Simulation summary

| Crystal | Symmetry | Method | Volume [Å³/atom] |
|---|---|---|---|
| F6NO2V | Cmmm, orthorhombic | PET-OMat-S+D3(BJ) (machine-learned potential) | 13.3 |